Calculated properties

At the r2SCAN meta-GGA level, rhombohedral La₂Ni₁₆Cu (R3m) shows an orbital-resolved DOS at EF for La 5d (eV⁻¹ per La atom) of 0.24, an orbital-resolved DOS at EF for La 4f (eV⁻¹ per La atom) of 0.041, an orbital-resolved DOS at EF for Ni 3d (eV⁻¹ per Ni atom) of 1.06 and an orbital-resolved DOS at EF for Cu 3d (eV⁻¹ per Cu atom) of 0.17.
According to r2SCAN meta-GGA, monoclinic La₂RuCuZn (P2₁/m) has a number of 3d electrons per copper atom in filled states of 9.7, an occupied Cu 3d band center relative to the Fermi level of -3.17 eV, a number of 3d electrons per zinc atom in filled states of 10 and an occupied Zn 3d band center relative to the Fermi level of -7.40 eV.
According to r2SCAN meta-GGA, tetragonal HfPd₅Zn₄ (P4/mmm) has a ħω_p (intraband, unscreened) of 5.61 eV, a lowest of the three principal unscreened plasma energies of 4.87 eV, a lowest-energy plasmon of 12.19 eV, a negative of the ratio of the real to the imaginary part of the permittivity at 633 nm of 0.92, a solar absorptance of an opaque sample of 32 % and a luminous transmittance of a 10 nm thick film of 41 %.
At the r2SCAN+rVV10 level, tetragonal KAg₂SbS₄ (I-42m) shows an electron effective mass of 0.28 m_e.
At the r2SCAN meta-GGA level, cubic Dy₃Ni₆Al₂ (Im-3m) shows an optical absorption per unit volume of a small spherical particle in water between 400 and 700 nm of 18 μm²/μm³ and an optical absorption per unit volume of a small spherical particle in water between 700 and 1350 nm of 4.6 μm²/μm³.
According to r2SCAN meta-GGA, AgGaGeO4 (I-4) has a dE_g/dP of -21.3 meV/GPa, a calculated band-gap deformation potential dE_g/d ln V of 1.59 eV, a calculated derivative of the smallest direct gap with respect to ln V of 0.43 eV and a bulk modulus under hydrostatic loading of 74.8 GPa.
At the r2SCAN meta-GGA level, Y3Cu4Ag2 (C2/m) shows an orbital-resolved DOS at EF for Y 4d (eV⁻¹ per Y atom) of 0.99, an orbital-resolved DOS at EF for Cu 3d (eV⁻¹ per Cu atom) of 0.075 and an orbital-resolved DOS at EF for Ag 4d (eV⁻¹ per Ag atom) of 0.041.
At the r2SCAN meta-GGA level, monoclinic Dy₂GeO₅ (C2/c) shows a bulk modulus under hydrostatic loading of 74.1 GPa.
At the r2SCAN meta-GGA level, tetragonal BaAg₆Zn₂ (P4/mmm) shows a reflectance at 450 nm of 78 %, a reflectance at 550 nm of 81 %, a reflectance at 633 nm of 82 % and a reflectance at 650 nm of 82 %.
At the r2SCAN meta-GGA level, orthorhombic Sc₅Rh₆Au (Immm) shows a bulk modulus K of 158 GPa.
According to r2SCAN meta-GGA, hexagonal SrRh₃B₂ (P6/mmm) has a ⟨q_Bader⟩(Sr) of 1.32 e, a ⟨q_Bader⟩(Rh) of -0.38 e and a ⟨q_Bader⟩(B) of -0.09 e.
At the r2SCAN+rVV10 level, CsLiPuCl4 (P21/m) shows a me* (DOS) of 15 m_e, a conduction band effective density of states Nc at 300 K of 1.4e+21 cm⁻³, a spacing of the two lowest conduction bands in the spin channel of the CBM of 0.00 eV, an energy offset to the CBM of the other spin channel of 0.82 eV, an effective hole mass for density of states calculations of 18 m_e and a 300 K effective density of valence-band states NV of 1.9e+21 cm⁻³.
At the r2SCAN meta-GGA level, Ti5CrGa2 (P-4m2) shows a ⟨q_Bader⟩(Ti) of 0.72 e, a ⟨q_Bader⟩(Cr) of -0.34 e and a ⟨q_Bader⟩(Ga) of -1.63 e.
According to r2SCAN meta-GGA, monoclinic La₂Cu₂O₅ (C2/c) has a net magnetization of 0.0 μB per atom.
According to r2SCAN+rVV10, cubic Ca₃LaBi₃ (P2₁3) has a dE_g/dP of -21.9 meV/GPa, a calculated band-gap deformation potential dE_g/d ln V of 0.93 eV, a calculated derivative of the smallest direct gap with respect to ln V of 1.38 eV and a bulk modulus under hydrostatic loading of 42.3 GPa.
According to r2SCAN+rVV10, orthorhombic Sr₂Ge₂Bi (Cmmm) has a number of 6p electrons per bismuth atom in filled states of 4.0 and an occupied Bi 6p band center relative to the Fermi level of -2.16 eV.
According to r2SCAN+SOC, triclinic C₁₀H₉F₂N₃O (P-1) has a VB spin splitting of 0.00 meV, a linear spin-splitting coefficient for holes of 0.00 eV Å, a conduction-electron spin splitting of 0.00 meV and a conduction band spin splitting parameter αc of 0.00 eV Å.
At the r2SCAN meta-GGA level, Sr6Ir(CN2)2N3 (P21212) shows an electron effective mass of 8.40 m_e.
According to r2SCAN meta-GGA, Ca3Sc2Ge3O12 (Ia-3d) has a calculated minimum direct energy gap of 4.33 eV.
At the r2SCAN meta-GGA level, tetragonal LaRhAuSi₂ (I-4m2) shows an elastic constant C11 of 194 GPa, an elastic constant C12 of 76.6 GPa, an elastic constant C13 of 108 GPa, an elastic constant C33 of 207 GPa, an elastic constant C44 of 74.1 GPa and an elastic constant C66 of 25.1 GPa.
At the r2SCAN meta-GGA level, LuNi4B (P6/mmm) shows a shortest Ni–B bond length of 2.01 angstrom, a closest Ni–Ni contact distance of 2.44 angstrom, a shortest Lu–B bond length of 2.82 angstrom and a shortest Lu–Ni bond length of 2.82 angstrom.
At the r2SCAN+rVV10 level, GaI3 (P21/c) shows an avg. Bader vol. (Ga) of 15.9 Å³ and an avg. Bader vol. (I) of 48.3 Å³.
According to r2SCAN meta-GGA, monoclinic BiTeO₄F (C2/m) has a hole mass along the b-axis of 0.51 m_e, a hole effective mass mh* at 2° from the (100) normal of 1.7 m_e and a hole effective mass mh* at 2° from [001] of 7.7 m_e.
According to r2SCAN meta-GGA, orthorhombic Sr₆Au₅Sn (Immm) has a hyperbolic bandwidth of 0.00 eV and an average interband ε₂ between 800 and 2500 nm of 30.